At the RPA on RPBE's orbitals, for r2SCAN's lowest face level, WN (P6$_{3}$/mmc) shows a surface energy γ (RPA) of 1.43 J/m².
According to DFT (r2SCAN), ZrHf$_{3}$C$_{3}$N (P6$_{3}$mc) has a density ρ of 11.30 g/cm3, an energy relative to competing phases of 54 meV/atom, a cohesive energy E$_{c}$ of 7.83 eV/atom and a Fermi-level density of states of 0.23 per eV per atom.